Simulation summary

BaZnO2 (Pna21)
functional: DFT-r2SCAN
frequency ω of the strongest infrared-active mode: 330 cm^-1
IIR of the strongest band: 445 km/mol
infrared intensity sum: 2255 km/mol
highest LO frequency of the IR-active modes: 596 cm^-1

Tl2HgSnTe4 (I-42m), holes
functional: r2SCAN + spin-orbit coupling
remark: The undoped crystal's own electrons and holes change the coefficient by 10 μV/K or more up to 10¹⁸ per cm³ at 300 K, up to 10¹⁹ at 600 K and up to 10²⁰ at 900 K, and the second set's often at heavier doping and lower temperature too. Those values, of which some even have their sign reversed, hang on the gap, and on giving electrons and holes the same relaxation time. r2SCAN usually makes a gap too narrow. HSE06 gives these bands a gap of 0.38 eV
maximum power factor per unit relaxation time (PF/τ) for Seebeck magnitudes ≥ 100 μV/K at 300 K: 3.2 ×10¹⁰ W/(m K² s)
maximum power factor per unit relaxation time (PF/τ) for Seebeck magnitudes ≥ 100 μV/K at 600 K: 7.6 ×10¹⁰ W/(m K² s)
maximum power factor per unit relaxation time (PF/τ) for Seebeck magnitudes ≥ 100 μV/K at 900 K: 18 ×10¹⁰ W/(m K² s)